Computed values

a-InGaZnO4 at a low density of 5.24 g/cm³, O atom (bonded to 1 In and 3 Zn; 3.42 Å from the defect) at an O vacancy holding one H (charge +1; as H on metal; the missing O was bonded to 2 Ga and 1 Zn; nearest metals Ga at 1.7 Å, Zn at 1.8 Å, Ga at 2.8 Å, Zn at 3.4 Å and Ga at 3.7 Å) / r2SCAN (remark: not checked against measurements; a learned potential made the glass; the structure isn't a minimum in HSE06; includes a lasting rearrangement of the glass; without the cell's charged background, about 0.2 eV higher per unit of positive charge; with the core hole its sign may differ) / initial-state ΔBE(O 1s) vs. the O mean in the defect-free film: 0.40 eV / initial-state O 1s core-level binding energy shift relative to the same atom in the defect-free structure: 0.07 eV